{"formula": "clean Si(001)-(2×1) with one top-layer Ge neighbour that is not bonded to the reaction site, at the nearest like site", "case": "reaction AsH3(g) → AsH2* + H* (dissociative adsorption) at the two atoms of one dimer (bare Si and bare Si), lateral cell area of 2.36 nm²", "xc": "transition-state theory on RPBE//r²SCAN+rVV10", "remark": "r2SCAN+rVV10 missed its lab check on barriers", "log10 k_ads→TS (k in s⁻¹) at 800 °C": 10.5}
{"formula": "solid Ti2(C6H15NSi)2(NMe2)4 (C6H15NSi has SMILES CC(C)(C)[Si](C)(C)[N-2])", "case": "molecular crystal, space group P21/c, 2 formula units per primitive cell", "xc": "rev-vdW-DF2", "⟨Ti–N⟩ [angstrom]": 1.926, "mean bridged Ti-Ti distance [Å]": 2.809, "closest intermolecular H···H contact [angstrom]": 2.21, "shortest intermolecular C···H distance [angstrom]": 2.82, "closest intermolecular C···C contact [angstrom]": 3.58}
{"formula": "C segregant at the O-terminated Rh(111)/SiO2(0001) coincidence interface (SiO2 as α-quartz)", "case": "A = 0.81 nm² per solute, coincidence lattice of 13:4 surface meshes, azimuthal rotation 13.9°, SiO2 strained by -1.5% and -1.5%", "xc": "r2SCAN", "remark": "this method missed its lab check; an idealized interface, with no sites tried inside the SiO2; the host has moments that may be an artifact; the fracture surfaces are metastable; the bare oxygen-rich face may have a lower form", "Rice-Wang change in cleavage work per impurity atom (negative when embrittling), impurity left on the Rh side of the cleaved interface [eV]": -0.57, "solute-induced change in work of separation, with the solute on the Rh side after fracture [J/m²]": -0.11}
{"formula": "MoF6* on Si-terminated t-MoSi2(112)", "xc": "detailed balance with unit sticking on rev-vdW-DF2", "remark": "this method missed its lab check on binding energies", "log10(k_des/s⁻¹) at 200 °C": -10.7, "log10(k_des/s⁻¹) at 300 °C": -6.3, "log10(k_des/s⁻¹) at 400 °C": -3.2}
{"formula": "amorphous InGaZnO4 of low density (4.75 g/cm³)", "case": "O atom (bonded to 3 In and 1 Zn; 3.35 Å from the defect) at an O vacancy (charge +2; the missing O was bonded to 3 In; nearest metals In at 2.2 Å, In at 2.3 Å, In at 2.6 Å, Ga at 3.3 Å and Zn at 3.7 Å)", "xc": "HSE06 on r²SCAN geometries", "remark": "such values missed their lab check; a learned potential made the glass; includes a lasting rearrangement of the glass", "C_Q(¹⁷O) [MHz]": 2.24}
{"formula": "gaseous Fe(acac)", "case": "name: (acetylacetonato)iron", "xc": "B2GP-PLYP-D3(BJ)//ωB97X-D3(BJ)", "remark": "not checked against measurements; a ground state's spin is unsure; not a one-electron transition, so may not be a spectrum's first strong band", "vertical electron affinity (VEA) [eV]": 0.28}
{"formula": "CH3CCHCCH(ads) → CH2CCHCCH(ads) + H(ads) on the Mo(321) surface", "xc": "r²SCAN+rVV10//rev-vdW-DF2", "remark": "the same calculation in rev-vdW-DF2 missed its lab check", "activation energy (Ea) relative to the adsorbed reactant state [eV]": 0.44}
{"formula": "one Au atom on free-standing monolayer 1T-PtSe2 with one Pt vacancy", "xc": "r²SCAN+rVV10", "remark": "this method missed its lab check; a much deeper state that heals the lattice may be missing; a lower state that displaces an atom of the sheet isn't counted", "binding energy at the most stable site, relative to the free atom (positive = bound) [eV]": 3.25, "energy relative to bulk Au at its deepest site [eV]": 0.57, "energy change from an adatom on the pristine sheet to the most stable site [eV]": -1.71}